compound & space group & method & formation energy per atom [eV/atom] \\
\hline
In2Al3AsSb4 & Cm & DFT (PBEsol) & -0.13 \\